Calculated properties

According to r²SCAN+rVV10, a bilayer of BiTeI (I-Bi-Te from the bottom) on BiTeI (Te-Bi-I from the bottom) midway between AbC AcB and AbC BaC stacking (site order: bottom to top, uppercase = anion) (remark: not checked against measurements) has an E − E(AbC AcB) of 16.54 meV per unit cell and an interlayer distance between facing atomic planes of 3.495 Å.